First-principles data

Compound; Space group; Case; Theory; Result
intermetallic SrNb₂Au₂; I4/mmm, no. 139; -; r2SCAN+SOC; density of states within about 0.2 eV of the Fermi level 0.970 states/eV per atom
intermetallic Ti₂Co₃Al; Cmmm, no. 65; -; DFT-r2SCAN; "density of states within about 0.2 eV of the Fermi level 0.321 states/eV per atom; spin polarisation near the Fermi level 93.02 %; largest spin moment on one atom 1.158 μB"
intermetallic BaCdGa₂Al; I4̄m2, no. 119; -; optPBE-vdW; density of states within about 0.2 eV of the Fermi level 0.329 states/eV per atom
ZrTa₃Ge₂ (zirconium tantalum germanide); I4mm, no. 107; -; MVS; density of states within about 0.2 eV of the Fermi level 0.300 states/eV per atom
Si₂CGe; Pmm2, no. 25; -2.25% uniaxial strain along [010]; GFN1-xTB (tight binding); "density of states within about 0.2 eV of the Fermi level 0.093 states/eV per atom; energy relative to the unstrained cell 3.408 meV/atom; uniaxial stress, positive in tension -3.039 GPa"
Au₂GeSe₂Te; Imm2, no. 44; -; r2SCAN+SOC; density of states within about 0.2 eV of the Fermi level 0.164 states/eV per atom
LaAgSi (lanthanum silver silicide); I4₁md, no. 109; -; optB86b-vdW; density of states within about 0.2 eV of the Fermi level 0.803 states/eV per atom
intermetallic LaYPd₂; Fm3̄m, no. 225; -; DFT-r2SCAN; "density of states within about 0.2 eV of the Fermi level 0.639 states/eV per atom; mean Fermi velocity 6.036 10⁵ m/s; Drude plasma energy (mean over directions) 5.439 eV; resistivity times mean free path, ρλ (mean over directions) 10.81 10⁻¹⁶ Ω m²"
MoVP (molybdenum vanadium phosphide); P6̄2m, no. 189; -; DFT-PBEsol; density of states within about 0.2 eV of the Fermi level 0.795 states/eV per atom
Ge₃Sn; P3m1, no. 156; -; BEEF-vdW; density of states within about 0.2 eV of the Fermi level 0.170 states/eV per atom
intermetallic Co₄PtNi; P6/mmm, no. 191; at 6 GPa; r2SCAN+rVV10; "density of states within about 0.2 eV of the Fermi level 0.735 states/eV per atom; spin polarisation near the Fermi level -65.25 %; largest spin moment on one atom 2.070 μB"
SnPbGe3Si3; Pm; -1% biaxial strain in the (001) plane; PBEsol+SOC; density of states within about 0.2 eV of the Fermi level 0.085 states/eV per atom